First-principles data

Calculations on the (510) surface plane of Co$_7$Ge$_3$ (#12) with r2SCAN meta-GGA yield a vacuum work function of 4.68 eV.